Calculated properties

According to DFT (PBEsol), AsNbPTa (No. 44) has a bulk modulus of 197 GPa.

According to MACE-MPA-0 (machine-learned potential), N2OSiTi (No. 9) has a bulk modulus of 78 GPa.

According to DFT (PBEsol), As2Ga5P3 (No. 160) has a bulk modulus of 79 GPa.

According to PET-MAD-S 1.6 (machine-learned potential), AlAs3GaIn (No. 44) has a bulk modulus of 63 GPa.

According to DFT (PBEsol), Sr4MgZnN4 (Cmmm) (remark: doubtful: it relaxed to a cell whose proportions differ from the given one's by over 8%) has a bulk modulus of 69 GPa.

At the DFT (PBE) level, AlIn3O6 (No. 146) shows a bulk modulus of 163 GPa.

According to SevenNet-0 (machine-learned potential), Ag5PS4 (No. 36) has a bulk modulus of 19 GPa.

At the MACE-MPA-0 (machine-learned potential) level, BaSr2Ti2SnO9 (P3m1) shows a bulk modulus of 159 GPa.

At the SevenNet-0 (machine-learned potential) level, FePdSn4 (No. 97) shows a bulk modulus of 70 GPa.

According to DFT (PBEsol), Al3As3Ga3P2Sb (No. 157) has a bulk modulus of 72 GPa.

According to PET-MAD-S 1.6 (machine-learned potential), C5Hf4Zr (No. 71) has a bulk modulus of 215 GPa.

At the PET-OMat-S (machine-learned potential) level, CoNa2O4Ru (No. 12) shows a bulk modulus of 94 GPa.

According to PET-MAD-S 1.6 (machine-learned potential), Ge2HfSi2Ti (No. 5) has a bulk modulus of 116 GPa.

At the GFN1-xTB (tight binding) level, GeSi7Sn2 (No. 8) shows a bulk modulus of 81 GPa.

According to SevenNet-0 (machine-learned potential), GeO7SiY2 (No. 8) has a bulk modulus of 129 GPa.

According to EAM (force field), FeCu4Al5 (C2/m) (remark: doubtful: it relaxed to a cell whose proportions differ from the given one's by over 8%) has a bulk modulus of 68 GPa.